{"compound": "K2SrPbI6", "space_group": "Fm-3m, #225", "method": "hybrid DFT (HSE06)", "atomic volume [Å3/atom]": 52.0}
{"compound": "In2B2P3Sb", "space_group": "R3m, #160", "method": "DFT (r2SCAN)", "atomic volume [Å3/atom]": 20.2}
{"compound": "YPdAl5", "space_group": "P4/mmm, #123", "system": "+0.5% uniaxial strain along [100]", "method": "rVV10", "atomic volume [Å3/atom]": 18.7}
{"compound": "LaYScGaC", "space_group": "Pmmm, #47", "system": "+1.6% biaxial strain in the (001) plane", "method": "PET-OMat-S (machine-learned potential)", "atomic volume [Å3/atom]": 23.5}